Simulation summary

Formula	Case	Theory	Remark	Result
a-In–Ga–Zn–O with cation ratio In:Ga:Zn = 1:3:6	O atom (bonded to 1 Ga and 3 Zn; 2.88 Å from the defect) at interstitial H (charge -1; as a hydroxyl; nearest metals Zn at 2.3 Å, Zn at 2.4 Å, Ga at 2.4 Å, Zn at 2.7 Å and Zn at 2.9 Å)	HSE06 on r2SCAN geometries	such values missed their lab check; a learned potential made the glass; metals trap two of the electrons, and in HSE06 such forms are almost never as stable as charge +1	¹⁷O quadrupolar coupling constant C_Q 3.00 MHz
InGaZnO4 with an amorphous structure	O atom (bonded to 2 Ga and 1 Zn at 1.84 to 1.95 Å), sample 6, generated by quenching, no defect introduced	LAK on r2SCAN geometries	such values missed their lab check; a learned potential made the glass	¹⁷O quadrupolar coupling constant C_Q 3.50 MHz
a-InZnO (In:Zn = 1:3)	O atom (bonded to 3 In and 1 Zn at 2.02 to 2.45 Å), sample 1, generated by quenching, no defect introduced	LAK on r2SCAN geometries	such values missed their lab check; a learned potential made the glass	¹⁷O quadrupolar coupling constant C_Q 3.88 MHz
amorphous In-Ga-Zn oxide (In:Ga:Zn = 10:1:1)	O atom (bonded to 3 In and 1 Zn; 3.54 Å from the defect) at interstitial H (charge +1; as a hydroxyl; nearest metals In at 2.6 Å, In at 2.6 Å, Ga at 2.7 Å, In at 3.1 Å and Zn at 3.2 Å)	r2SCAN	such values missed their lab check; a learned potential made the glass	¹⁷O quadrupolar coupling constant C_Q -2.74 MHz; quadrupolar asymmetry parameter ηQ 0.75
Ga2O3 with an amorphous structure	O atom (bonded to 3 Ga at 1.84 to 1.89 Å), sample 3, generated by quenching, no defect introduced	HSE06 on r2SCAN geometries	such values missed their lab check; a learned potential made the glass	¹⁷O quadrupolar coupling constant C_Q 4.97 MHz
a-InGaO (In:Ga = 3:1)	O atom (bonded to 3 In; 2.59 Å from the defect) at interstitial H (charge -1; as a hydroxyl; nearest metals In at 2.4 Å, In at 2.5 Å, In at 2.6 Å, Ga at 2.9 Å and In at 2.9 Å)	LAK on r2SCAN geometries	such values missed their lab check; a learned potential made the glass; it may ionize in a larger cell; metals trap two of the electrons, and in HSE06 such forms are almost never as stable as charge +1	¹⁷O quadrupolar coupling constant C_Q 4.23 MHz
amorphous In-Ga-Zn oxide (In:Ga:Zn = 1:1:4)	O atom (bonded to 4 Zn; 3.80 Å from the defect) at an O vacancy holding two H (charge 0; as two H on metals; the missing O was bonded to 1 Ga and 2 Zn; nearest metals Zn at 1.8 Å, Zn at 1.9 Å, Ga at 2.4 Å, Zn at 3.3 Å and Ga at 3.3 Å)	LAK on r2SCAN geometries	such values missed their lab check; a learned potential made the glass; the sign means little, as η is near 1	¹⁷O quadrupolar coupling constant C_Q -2.42 MHz
a-In–Ga–Zn–O with cation ratio In:Ga:Zn = 5:1:6	O atom (bonded to 2 In and 2 Zn; 3.33 Å from the defect) at interstitial H (charge -1; as H on metal; nearest metals Zn at 1.7 Å, Zn at 1.8 Å, In at 2.6 Å, In at 2.9 Å and Ga at 3.0 Å)	LAK on r2SCAN geometries	such values missed their lab check; a learned potential made the glass; usually not the lowest form at this charge	¹⁷O quadrupolar coupling constant C_Q 2.79 MHz
a-GaZnO (Ga:Zn = 2:1)	O atom (bonded to 1 Ga and 2 Zn at 1.80 to 1.93 Å) (the 3rd highest in coupling of 3 such), sample 2, generated by quenching, no defect introduced	HSE06 on r2SCAN geometries	such values missed their lab check; a learned potential made the glass	¹⁷O quadrupolar coupling constant C_Q 5.30 MHz
a-InGaO (In:Ga = 1:5)	O atom (bonded to 2 In and 2 Ga; 3.91 Å from the defect) at interstitial H (charge -1; as H on metal; nearest metals Ga at 1.5 Å, Ga at 2.5 Å, In at 2.5 Å, Ga at 3.0 Å and Ga at 3.2 Å)	r2SCAN	such values missed their lab check; a learned potential made the glass; usually not the lowest form at this charge; includes a lasting rearrangement of the glass; the sign means little, as η is near 1	¹⁷O quadrupolar coupling constant C_Q 3.43 MHz; quadrupolar asymmetry parameter ηQ 0.97
a-In–Ga–Zn–O with cation ratio In:Ga:Zn = 4:1:1	O atom (bonded to 1 In and 2 Ga; 3.94 Å from the defect) at an O vacancy (charge +2; the missing O was bonded to 2 In and 2 Zn; nearest metals In at 2.0 Å, Zn at 2.4 Å, In at 2.7 Å, Zn at 2.8 Å and In at 3.4 Å)	r2SCAN	such values missed their lab check; a learned potential made the glass; includes a lasting rearrangement of the glass	¹⁷O quadrupolar coupling constant C_Q 4.91 MHz; quadrupolar asymmetry parameter ηQ 0.79
a-In–Ga–Zn–O with cation ratio In:Ga:Zn = 2:2:1	O atom (bonded to 1 In, 2 Ga and 1 Zn at 1.92 to 2.48 Å), sample 7, generated by quenching, no defect introduced	r2SCAN with semicore states	such values missed their lab check; a learned potential made the glass	¹⁷O quadrupolar coupling constant C_Q -2.38 MHz
a-In–Ga–Zn–O with cation ratio In:Ga:Zn = 4:2:3	O atom (bonded to 2 In and 2 Zn at 1.90 to 2.35 Å), sample 5, generated by quenching, no defect introduced	r2SCAN with semicore states	such values missed their lab check; a learned potential made the glass	¹⁷O quadrupolar coupling constant C_Q 1.12 MHz
a-GaZnO (Ga:Zn = 5:1)	O atom (bonded to 2 Ga and 2 Zn; 3.19 Å from the defect) at interstitial H (charge +1; as a hydroxyl; nearest metals Zn at 2.4 Å, Ga at 2.6 Å, Ga at 2.6 Å, Zn at 2.8 Å and Zn at 2.8 Å)	HSE06 on r2SCAN geometries	such values missed their lab check; a learned potential made the glass	¹⁷O quadrupolar coupling constant C_Q 3.67 MHz
a-In–Ga–Zn–O with cation ratio In:Ga:Zn = 2:1:2	O atom (bonded to 1 In, 1 Ga and 2 Zn; 2.96 Å from the defect) at an O vacancy (charge 0; the missing O was bonded to 1 In and 3 Zn; nearest metals Zn at 1.5 Å, Zn at 1.6 Å, In at 2.0 Å, Zn at 3.1 Å and Ga at 3.6 Å)	LAK on r2SCAN geometries	such values missed their lab check; a learned potential made the glass	¹⁷O quadrupolar coupling constant C_Q -2.08 MHz
In2O3 with an amorphous structure	O atom (bonded to 4 In; 3.47 Å from the defect) at interstitial H (charge +1; as a hydroxyl; nearest metals In at 2.5 Å, In at 2.6 Å, In at 2.9 Å, In at 3.1 Å and In at 3.3 Å)	HSE06 on r2SCAN geometries	such values missed their lab check; a learned potential made the glass; the structure isn't a minimum in HSE06	¹⁷O quadrupolar coupling constant C_Q 3.74 MHz
a-InZnO (In:Zn = 1:1)	O atom (bonded to 3 In and 1 Zn; 2.62 Å from the defect) at interstitial H (charge -1; as H on metal; nearest metals Zn at 1.7 Å, In at 1.8 Å, Zn at 2.5 Å, In at 2.8 Å and Zn at 3.3 Å)	LAK on r2SCAN geometries	such values missed their lab check; a learned potential made the glass; usually not the lowest form at this charge	¹⁷O quadrupolar coupling constant C_Q 1.33 MHz
a-GaZnO (Ga:Zn = 1:2)	O atom (bonded to 4 Zn; 3.56 Å from the defect) at an O vacancy holding one H (charge -1; as H on metal; the missing O was bonded to 2 Ga and 1 Zn; nearest metals Zn at 1.6 Å, Ga at 1.8 Å, Zn at 3.0 Å, Ga at 3.2 Å and Zn at 3.3 Å)	LAK on r2SCAN geometries	such values missed their lab check; a learned potential made the glass; metals trap two of the electrons, and in HSE06 such forms are almost never as stable as charge +1	¹⁷O quadrupolar coupling constant C_Q 4.17 MHz
a-In–Ga–Zn–O with cation ratio In:Ga:Zn = 3:1:1	O atom (bonded to 4 In; 3.27 Å from the defect) at an O vacancy (charge 0; the missing O was bonded to 3 In; nearest metals In at 1.7 Å, In at 2.0 Å, In at 2.6 Å, Zn at 3.3 Å and In at 3.6 Å)	HSE06 on r2SCAN geometries	such values missed their lab check; a learned potential made the glass	¹⁷O quadrupolar coupling constant C_Q -2.36 MHz
a-In–Ga–Zn–O with cation ratio In:Ga:Zn = 2:1:1	O atom (bonded to 1 In and 3 Zn; 3.91 Å from the defect) at an O vacancy (charge 0; the missing O was bonded to 1 In, 1 Ga and 2 Zn; nearest metals In at 1.5 Å, Ga at 1.8 Å, Zn at 1.8 Å, Zn at 2.8 Å and Ga at 3.7 Å)	LAK on r2SCAN geometries	such values missed their lab check; a learned potential made the glass; the sign means little, as η is near 1	¹⁷O quadrupolar coupling constant C_Q -1.69 MHz
amorphous In-Ga-Zn oxide (In:Ga:Zn = 1:3:2)	O atom (bonded to 2 Ga and 1 Zn; to 1 In, 2 Ga and 1 Zn without the defect; 3.10 Å from the defect) at interstitial H (charge -1; as a hydroxyl; nearest metals Ga at 2.4 Å, Zn at 2.5 Å, In at 3.1 Å, Ga at 3.4 Å and Zn at 3.7 Å)	HSE06 on r2SCAN geometries	such values missed their lab check; a learned potential made the glass; it may ionize in a larger cell; metals trap two of the electrons, and in HSE06 such forms are almost never as stable as charge +1	¹⁷O quadrupolar coupling constant C_Q -5.74 MHz
a-In–Ga–Zn–O with cation ratio In:Ga:Zn = 2:3:1	O atom (bonded to 2 Ga and 1 Zn; to 1 In, 1 Ga and 1 Zn without the defect; 3.40 Å from the defect) at an O vacancy holding one H (charge -1; as H on metal; the missing O was bonded to 1 In, 2 Ga and 1 Zn; nearest metals Zn at 1.5 Å, Ga at 1.8 Å, Ga at 2.1 Å, Zn at 2.6 Å and In at 3.6 Å)	HSE06 on r2SCAN geometries	such values missed their lab check; a learned potential made the glass; metals trap two of the electrons, and in HSE06 such forms are almost never as stable as charge +1	¹⁷O quadrupolar coupling constant C_Q 5.18 MHz
amorphous In-Ga-Zn oxide (In:Ga:Zn = 3:1:2)	O atom (bonded to 3 In and 1 Zn at 1.92 to 2.28 Å), defect-free, quenched sample 1	r2SCAN	such values missed their lab check; a learned potential made the glass	¹⁷O quadrupolar coupling constant C_Q -1.71 MHz; quadrupolar asymmetry parameter ηQ 0.51
a-InZnO (In:Zn = 1:5)	O atom (bonded to 4 Zn at 1.95 to 2.04 Å) (the higher in coupling of 2 such), sample 1, generated by quenching, no defect introduced	r2SCAN	such values missed their lab check; a learned potential made the glass	¹⁷O quadrupolar coupling constant C_Q 2.79 MHz; quadrupolar asymmetry parameter ηQ 0.38